HISS predicts that Sc3IrPt2 [C2/m] has a cell volume per atom of 17.3 Å³/atom.

r²SCAN predicts that tetragonal Cd₄SbAsCl₂ [I4̄, no. 82] (remark: doubtful) has a hole eff. mass (directional harmonic avg.) of 1.413 m_0.

r²SCAN gives tetragonal AgHg₂GaS₄ [I4̄2m, no. 121] a cell volume per atom of 23.7 Å³/atom.

r²SCAN gives cubic Laves phase LaMg₂ (remark: without LO-TO splitting) a highest Γ-point phonon frequency of 295 1/cm.

GGA-PBEsol predicts that YSbO4 [Cmmm] has a polycrystalline transverse sound velocity of 3.658 km s⁻¹ and a Debye temperature derived from elastic moduli of 513.9 K.

r2SCAN+D3(BJ) predicts that CeNI [P4/nmm] has a calculated Eg^dir of 1.369 eV.

MACE-MPA-0 (machine-learned potential) gives Sn5SSe2Te2 [I4mm] a heat of formation of -0.36 eV/atom.

HSE gives AlB3P2As2 [Cmm2] an average electron effective mass of 0.42 m_0.

HSE gives tetragonal LaCuAl₃ [I4mm, no. 107] a lowest zone-centre optic mode frequency (negative when imaginary) of 109.8 1/cm.

HSE gives HfZrMoGa [P4mm] a heat of formation of -0.37 eV/atom.

r²SCAN gives hexagonal Rb₂Ga₂SiGe [P6̄m2, no. 187] (biaxially strained by +3% in the (0001) plane, cell otherwise fixed) (remark: without LO-TO splitting) a highest Γ-point phonon frequency of 314 1/cm.

PET-MAD-S 1.6+D3(BJ) (machine-learned potential) gives monoclinic HfSn₂S₅Se [Cm, no. 8] (uniaxial [001] strain of -4.5%) a cell volume per atom of 23.0 Å³/atom.

SOGGA predicts that Au6In [P4/mmm] has a cell volume per atom of 18.5 Å³/atom.

HSE06+D3 gives BSeCl [Amm2] a cell volume per atom of 26.3 Å³/atom.

r²SCAN predicts that AcBr2I [Cmcm] (+2% uniaxial strain along [010]) has an E_strain of 0.644 meV per atom and a uniaxial stress σ (positive in tension) of 0.258 GPa.

HSE predicts that KSnH [Ama2] (-1% biaxial strain in the (001) plane) has a length of lattice vector a of 4.616 Å, a length of lattice vector b of 13.01 Å, a lattice parameter c of 5.569 Å, a mass density of 3.154 g/cm³, a nearest-neighbor distance averaged over all atoms of 2.081 Å and a shortest Sn–X distance (X in the first shell) of 1.802 Å.